| Formula | Space group | Case | Functional | Computed smallest direct gap [eV] |
|---|---|---|---|---|
| Bi2SeO6(110) surface | Ccce | 8.0 Å thick | HISS+SOC | 4.225 |
| Rb2MgCl2I2 | I4/mmm | (100) surface, 5.1 Å film | PBEsol | 3.641 |